DFT results

silicon (Fd-3m, cubic), W_i at the core of the vacancy-type Frank partial dislocation, Burgers vector 1/3⟨111⟩, line along ⟨110⟩, fault plane (111), core structure: 5/7 ring, with every atom fourfold, one defect per 15.4 Å of line by DFT-r2SCAN -> nearest-neighbour distance of W in the bulk, charge state 0 2.44 Å, Lowdin charge of W, bulk defect in charge state 0 0.04 e, bulk defect relaxation volume (q = 0) 2.5 Å3